Simulation summary

According to r2SCAN+rVV10, Ga4AsN5 (Pm) (non-spin-polarized) has a formation enthalpy of -0.47 eV atom⁻¹. According to r2SCANh, BaAu2SiTe4 (I222) has a formation enthalpy of -0.66 eV atom⁻¹. According to r2SCAN, Ag2CdSiO4 (I-4) has a formation enthalpy of -1.46 eV atom⁻¹. According to r2SCAN+U, Ag3Cu8AuO6 (C2/m) has a formation enthalpy of -0.46 eV atom⁻¹.